First-principles data

Q: What does harmonic transition-state theory on optB88-vdW//rev-vdW-DF2 give for WO2Cl* → WO2* + Cl* on the Si-terminated tetragonal WSi2(112) surface (remark: the same calculation in rev-vdW-DF2 missed its lab check on barriers; the saddle has no imaginary mode on a rigid slab; the surface itself rearranges)?
A: The log10 of the forward rate constant in s⁻¹ at 200 °C is 9.3, the log10 of the forward rate constant in s⁻¹ at 300 °C is 9.8 and the log10 of the forward rate constant in s⁻¹ at 400 °C is 10.1.

Task: estimate the harmonic transition-state theory on RPBE//rev-vdW-DF2 result for the elementary step Mo(NH3)(CO)3* → Mo(NH2)(CO)3* + H* on β-Mo2N(001) (Mo/N termination).
Answer: log10 of the forward rate constant in s⁻¹ at 200 °C 0.8, log10 of the forward rate constant in s⁻¹ at 300 °C 3.0, log10 of the forward rate constant in s⁻¹ at 400 °C 4.5 and 300 °C reverse rate constant per site at unit coverages, log10(k/s⁻¹) -0.7

Task: estimate the harmonic transition-state theory on optB88-vdW//rev-vdW-DF2 result for the reaction Ru(dmbd)(CO)3* → Ru(dmbd)(CO)2* + CO* on Ru(0001) precovered with 7.5 NH per nm² (1.59 nm² cell, dmbd: 2,3-dimethylbutadiene) (remark: the same calculation in rev-vdW-DF2 missed its lab check on clean surfaces' barriers; may be too fast, as any rise to the separated fragments isn't counted).
Answer: log10 of the forward rate constant in s⁻¹ at 200 °C 12.3, log10 of the forward rate constant in s⁻¹ at 300 °C 12.6, log10 of the forward rate constant in s⁻¹ at 400 °C 12.8 and log10 of the reactive sticking coefficient at 300 °C, neglecting site blocking by the layer 0.0

Q: What does harmonic transition-state theory on optB88-vdW//rev-vdW-DF2 give for the reaction CHC* → CH* + C* on Al-terminated γ-TiAl(110) (remark: the same calculation in rev-vdW-DF2 missed its lab check on barriers)?
A: The log10 of the forward rate constant in s⁻¹ at 200 °C is 4.6, the log10 of the forward rate constant in s⁻¹ at 300 °C is 6.1, the log10 of the forward rate constant in s⁻¹ at 400 °C is 7.2 and the 300 °C reverse rate constant per site at unit coverages, log10(k/s⁻¹) is 3.7.

Task: estimate the harmonic transition-state theory on r²SCAN+rVV10//rev-vdW-DF2 result for the reaction Al(CH3)2Cl2* + RuCl3* → Ru(CH3)Cl3* + Al(CH3)Cl2* on Al-terminated RuAl(100) (remark: the same calculation in rev-vdW-DF2 missed its lab check on barriers; a bond is so stretched that an adsorbate may be little more than its pieces; the barrier may be far too high, as the path may not begin at the reactant's lowest pose; only an estimate, as no saddle converged).
Answer: common logarithm of the rate constant of the forward reaction in s⁻¹ per site, at 200 °C and unit coverages 2.2, common logarithm of the rate constant of the forward reaction in s⁻¹ per site, at 300 °C and unit coverages 4.0 and common logarithm of the rate constant of the forward reaction in s⁻¹ per site, at 400 °C and unit coverages 5.2

Task: estimate the harmonic transition-state theory on r²SCAN+rVV10//rev-vdW-DF2 result for the surface reaction CH2C(O)CHCHCHCH* + O* ⟶ CH2C(O)CHCCHCH* + OH* on the Rh(111) slab (remark: the same calculation in rev-vdW-DF2 missed its lab check on barriers; the slab's lower magnetic state isn't used).
Answer: common logarithm of the rate constant of the forward reaction in s⁻¹ per site, at 200 °C and unit coverages -1.5, common logarithm of the rate constant of the forward reaction in s⁻¹ per site, at 300 °C and unit coverages 1.2, common logarithm of the rate constant of the forward reaction in s⁻¹ per site, at 400 °C and unit coverages 3.1 and 300 °C reverse rate constant per site at unit coverages, log10(k/s⁻¹) 1.2

Q: What does harmonic transition-state theory on optB88-vdW//rev-vdW-DF2 give for MoF* dissociation to Mo* and F* on the Mo(321) surface (remark: the same calculation in rev-vdW-DF2 missed its lab check on barriers)?
A: The log10 of the forward rate constant in s⁻¹ at 200 °C is 8.7, the log10 of the forward rate constant in s⁻¹ at 300 °C is 9.4, the log10 of the forward rate constant in s⁻¹ at 400 °C is 9.9 and the 300 °C reverse rate constant per site at unit coverages, log10(k/s⁻¹) is 8.0.

Q: What does harmonic transition-state theory on r²SCAN+rVV10//rev-vdW-DF2 give for the reaction cyclo[C(C)CHCHCHCH]* → CHCHCHC(C)CH* on Ni-terminated δ-Ni2Si(100) (axes b < a < c) (remark: the same calculation in rev-vdW-DF2 missed its lab check on barriers)?
A: The log10 of the forward rate constant in s⁻¹ at 200 °C is -3.4, the log10 of the forward rate constant in s⁻¹ at 300 °C is -0.5, the log10 of the forward rate constant in s⁻¹ at 400 °C is 1.5 and the common logarithm of the rate constant of the back reaction in s⁻¹ at 300 °C is 6.1.

Task: estimate the harmonic transition-state theory on r²SCAN+rVV10//rev-vdW-DF2 result for *Al(CH3)2Cl2 + *CoCl → *Al(CH3)Cl2 + *Co(CH3)Cl on the mixed Al/Co-terminated CoAl(110) surface (remark: the same calculation in rev-vdW-DF2 missed its lab check on barriers; a bond is so stretched that an adsorbate may be little more than its pieces; a pose with a barely broken bond is lower; the energy of spin polarization is rev-vdW-DF2's; the program warned about an electronic state; the slab's lower magnetic state isn't used; further bonds break past the saddle).
Answer: common logarithm of the rate constant of the forward reaction in s⁻¹ per site, at 200 °C and unit coverages 6.2, common logarithm of the rate constant of the forward reaction in s⁻¹ per site, at 300 °C and unit coverages 7.2 and common logarithm of the rate constant of the forward reaction in s⁻¹ per site, at 400 °C and unit coverages 8.0

Task: estimate the harmonic transition-state theory on r²SCAN+rVV10//rev-vdW-DF2 result for the dissociation of adsorbed WOBr3 into adsorbed WBr3 and O on W(110) (remark: the same calculation in rev-vdW-DF2 missed its lab check on barriers; a bond is so stretched that an adsorbate may be little more than its pieces; the barrier may be far too high, as the path may not begin at the reactant's lowest pose; no saddle, as the path falls straight to the products; a reactant or product has no intact minimum; further bonds break past the saddle).
Answer: log10 of the forward rate constant in s⁻¹ at 200 °C 8.6, log10 of the forward rate constant in s⁻¹ at 300 °C 9.3 and log10 of the forward rate constant in s⁻¹ at 400 °C 9.8

Q: What does harmonic transition-state theory on rev-vdW-DF2 give for the surface reaction PH2_ads → PH_ads + H_ads on IrAl(110), Al/Ir termination (remark: this method missed its lab check on barriers; the saddle is mainly another motion than the bond's breaking)?
A: The log10 of the forward rate constant in s⁻¹ at 200 °C is 6.3, the log10 of the forward rate constant in s⁻¹ at 300 °C is 7.6, the log10 of the forward rate constant in s⁻¹ at 400 °C is 8.5 and the 300 °C reverse rate constant per site at unit coverages, log10(k/s⁻¹) is 5.4.

Q: What does harmonic transition-state theory on r²SCAN+rVV10//rev-vdW-DF2 give for the dissociation step *Al(C2H5)3Br → *Al(C2H5)2Br + *C2H5 on the (111) facet of Al3Sc terminated by both Al and Sc (remark: the same calculation in rev-vdW-DF2 missed its lab check on barriers; DFT didn't follow the whole path)?
A: The log10 of the forward rate constant in s⁻¹ at 200 °C is 9.1, the log10 of the forward rate constant in s⁻¹ at 300 °C is 9.5, the log10 of the forward rate constant in s⁻¹ at 400 °C is 9.9 and the 300 °C reverse rate constant per site at unit coverages, log10(k/s⁻¹) is 4.0.

Task: estimate the harmonic transition-state theory on optB88-vdW//rev-vdW-DF2 result for N(CH3)2* dissociation to CH3NCH2* + H* on Si-terminated IrSi(011) (cell axes ordered b < a < c) (remark: the same calculation in rev-vdW-DF2 missed its lab check on barriers).
Answer: log10 of the forward rate constant in s⁻¹ at 200 °C 5.6, log10 of the forward rate constant in s⁻¹ at 300 °C 6.7, log10 of the forward rate constant in s⁻¹ at 400 °C 7.5 and 300 °C reverse rate constant per site at unit coverages, log10(k/s⁻¹) 10.5

Task: estimate the harmonic transition-state theory on optB88-vdW//rev-vdW-DF2 result for the reaction CoCl2* + SiI3* → CoCl* + SiClI3* on Co/Si-terminated CoSi(100) (remark: the same calculation in rev-vdW-DF2 missed its lab check on barriers; only an estimate, as no saddle converged; further bonds break past the saddle).
Answer: common logarithm of the rate constant of the forward reaction in s⁻¹ per site, at 200 °C and unit coverages 6.5, common logarithm of the rate constant of the forward reaction in s⁻¹ per site, at 300 °C and unit coverages 7.6 and common logarithm of the rate constant of the forward reaction in s⁻¹ per site, at 400 °C and unit coverages 8.4

Task: estimate the harmonic transition-state theory on r²SCAN+rVV10//rev-vdW-DF2 result for splitting of chemisorbed SiH2N(CH3)2 into adsorbed SiHN(CH3)2 and a hydrogen adatom on Si-terminated NbSi2(10-12) (remark: the same calculation in rev-vdW-DF2 missed its lab check on barriers).
Answer: log10 of the forward rate constant in s⁻¹ at 200 °C 9.8, log10 of the forward rate constant in s⁻¹ at 300 °C 10.4, log10 of the forward rate constant in s⁻¹ at 400 °C 10.8 and 300 °C reverse rate constant per site at unit coverages, log10(k/s⁻¹) 8.6

Q: What does harmonic transition-state theory on optB88-vdW//rev-vdW-DF2 give for the reaction CCHCHCHC* → CHCHCHC* + C* on Si-terminated hexagonal MoSi2(10-11) (remark: the same calculation in rev-vdW-DF2 missed its lab check on barriers; the saddle has no imaginary mode on a rigid slab; the surface itself rearranges; the barrier may be too low, as DFT didn't follow the whole path)?
A: The log10 of the forward rate constant in s⁻¹ at 200 °C is -4.6, the log10 of the forward rate constant in s⁻¹ at 300 °C is -1.6, the log10 of the forward rate constant in s⁻¹ at 400 °C is 0.5 and the 300 °C reverse rate constant per site at unit coverages, log10(k/s⁻¹) is 1.6.